Calculated properties

Crystal  Space group  System  Theory  Remark  Result
As₂Sn₂Te₅  P-3m1  -1.5% isotropic strain within the (0001) plane  HSE06  doubtful  calculated E_g (direct) 0.346 eV
C8H8OS2  P-1  +1% biaxial strain in the (001) plane  HSE06+D3(BJ)  -  calculated E_gap 2.82 eV
AlPt₇  Fm-3m  +1% uniaxial deformation along [111]  MACE-MPA-0 (machine-learned potential)  -  ΔE vs. the undeformed cell 1.164 meV atom⁻¹; uniaxial stress (tension positive) 2.421 GPa
Ta4IrCu3  Pmmm  -  PBEsol  -  volume per atom 14.8 Å³ per atom